DFT results

According to DFT-PBEsol, CsYS2 (P63/mmc) has an enthalpy of formation of -1.92 eV atom⁻¹.
According to DFT-PBEsol, MnGaSn (I4/mmm) (opposite spins on successive (001) layers) has a lattice parameter a of 4.070 Å, a lattice constant c of 12.14 Å, a ρ_calc of 8.040 g/cm³ and a mean nearest-neighbor separation of 2.610 Å.
According to hybrid DFT (HSE06), K2SrTa2O7 (I4/mmm) has an enthalpy of formation of -2.83 eV atom⁻¹.
At the DFT (LDA) level, NaTiSe4 (P21/c) (+3% biaxial strain in the (010) plane) shows a computed minimum direct band gap of 0.834 eV.
At the DFT (r2SCAN) level, CdPb3S3Se (R3m) shows a conduction-band effective mass of 0.27 m0.
According to OFR2, Sn2PbBi2 (I4/mmm) (remark: doubtful: it includes the strain energy of another functional's geometry) has an enthalpy of formation of 0.13 eV atom⁻¹.
At the hybrid DFT (HSE06) level, Hf3SSe2Te3 (P3m1) (biaxially strained by +0.8% in the (0001) plane) shows a computed energy band gap of 0.00 eV.
According to DFT (LDA), UNiSb (P63/mmc) has an enthalpy of formation of -0.18 eV atom⁻¹.
According to DFT-PBEsol, RbCuF6 (R-3m) has an enthalpy of formation of -1.42 eV atom⁻¹.
At the DFT (r2SCAN) level, Tl2MnF4 (I4/mmm) (with the lattice vectors of Cs2MnF4) shows a highest spin moment of any atom of 4.606 μ_B.
According to SOGGA, Co2PtCu (Pmmm) has an average volume per atom of 11.8 Å³/atom.
At the BEEF-vdW level, Ti3Nb3Ge4 (Amm2) shows an enthalpy of formation of -0.56 eV atom⁻¹.